Simulation summary

When N5 Sc1 Zr3 in Cm is calculated with r2SCAN meta-GGA, the density ρ is 5.37 g/cm³ and the cohesive energy is 6.84 eV/atom.
We ran r2SCAN+rVV10 on Ge1 La1 Nb1 Se5 in P2_1 and found that its density ρ is 5.69 g/cm³, its ΔE vs. competing phases is 123 meV per atom and its cohesive energy is 4.66 eV/atom.
When C2 O5 Rh1 in R32 is calculated with r2SCAN+rVV10, the density ρ is 3.13 g/cm³, the ΔE vs. competing phases is 67 meV per atom and the cohesive energy is 5.60 eV/atom.
We ran r2SCAN meta-GGA on In1 O2 Ta1 in R-3 and found that its density ρ is 7.92 g/cm³, its ΔE vs. competing phases is 381 meV per atom, its cohesive energy is 5.80 eV/atom and its D(E_F) is 0.11 per eV per atom.
We ran r2SCAN meta-GGA on In5 Si2 in R-3m and found that its density ρ is 5.73 g/cm³, its cohesive energy is 2.98 eV/atom and its D(E_F) is 0.28 per eV per atom.
We ran r2SCAN+rVV10 on La1 O4 Sb1 in P2_1/c and found that its density ρ is 6.18 g/cm³ and its cohesive energy is 5.70 eV/atom.
We ran r2SCAN+rVV10 on Mg3 O2 Se1 in Cmc2_1 and found that its density ρ is 3.37 g/cm³, its ΔE vs. competing phases is 132 meV per atom and its cohesive energy is 4.68 eV/atom.
When Mg2Be9Si2 in I4/mcm is calculated with r2SCAN meta-GGA, the density ρ is 2.23 g/cm³, the ΔE vs. competing phases is 254 meV per atom, the cohesive energy is 3.40 eV/atom and the D(E_F) is 0.19 per eV per atom.
When NiPd3Cu2 in P4/mmm is calculated with r2SCAN meta-GGA, the density ρ is 10.63 g/cm³.
We ran r2SCAN meta-GGA on Ag1 Hg2 Pu5 in I4/mcm and found that its density ρ is 13.30 g/cm³, its ΔE vs. competing phases is 28 meV per atom, its cohesive energy is 2.69 eV/atom and its D(E_F) is 1.50 per eV per atom.
When N4 Si2 Ti1 in Pnma is calculated with r2SCAN meta-GGA, the density ρ is 3.34 g/cm³, the ΔE vs. competing phases is 91 meV per atom and the cohesive energy is 6.07 eV/atom.
We ran r2SCAN meta-GGA on C3 Nb3 Pd4 in P4/nmm and found that its density ρ is 9.41 g/cm³, its ΔE vs. competing phases is 96 meV per atom, its cohesive energy is 6.21 eV/atom and its D(E_F) is 0.46 per eV per atom.
We ran r2SCAN meta-GGA on Ge1 In2 in P-1 and found that its density ρ is 6.49 g/cm³, its cohesive energy is 2.87 eV/atom and its D(E_F) is 0.31 per eV per atom.
We ran r2SCAN meta-GGA on In1 N5 Si1 Zr2 in P2/c and found that its density ρ is 5.84 g/cm³, its ΔE vs. competing phases is 68 meV per atom and its cohesive energy is 5.93 eV/atom.
When Al1 Ba2 N3 Sr1 in P2_1/m (no spin) is calculated with r2SCAN meta-GGA, the density ρ is 4.72 g/cm³ and the cohesive energy is 4.30 eV/atom.
When K1 Na1 Te4 Ti2 in P2/c is calculated with r2SCAN meta-GGA, the density ρ is 4.82 g/cm³, the ΔE vs. competing phases is 22 meV per atom and the cohesive energy is 3.55 eV/atom.
When B1 Mo4 in Pmmn is calculated with r2SCAN meta-GGA, the density ρ is 9.71 g/cm³, the ΔE vs. competing phases is 8 meV per atom, the cohesive energy is 5.94 eV/atom and the D(E_F) is 0.49 per eV per atom.
We ran r2SCAN+U on Mo1 O5 P1 in P4/n and found that its density ρ is 4.18 g/cm³ and its ΔE vs. competing phases is -22 meV per atom. Experiment gives it a density of 4.06 g/cm³ (single crystal, directly measured density).
We ran r2SCAN meta-GGA on Ba2 Mo1 N2 in P-1 and found that its density ρ is 5.47 g/cm³ and its cohesive energy is 4.61 eV/atom.
We ran r2SCAN+rVV10 on Ga1 O6 Sb1 Ti1 in Imm2 and found that its density ρ is 5.85 g/cm³, its ΔE vs. competing phases is 1 meV per atom and its cohesive energy is 5.47 eV/atom.
When As4 Cd1 Cu3 in I-42m is calculated with r2SCAN+rVV10, the density ρ is 7.34 g/cm³, the ΔE vs. competing phases is 288 meV per atom, the cohesive energy is 3.01 eV/atom and the D(E_F) is 0.37 per eV per atom.
We ran r2SCAN+rVV10 on O6 Si1 Sn2 in Pnma and found that its density ρ is 5.73 g/cm³, its ΔE vs. competing phases is 232 meV per atom and its cohesive energy is 5.29 eV/atom.
We ran r2SCAN meta-GGA on Cr4 Cu1 S8 V1 in F-43m and found that its density ρ is 3.88 g/cm³ and its cohesive energy is 4.31 eV/atom.
We ran r2SCAN meta-GGA on O2 Sr1 in C2 and found that its density ρ is 4.42 g/cm³, its ΔE vs. competing phases is 221 meV per atom and its cohesive energy is 4.37 eV/atom. When O2 Sr1 (I4/mmm) is measured, the density is 4.78 g/cm³.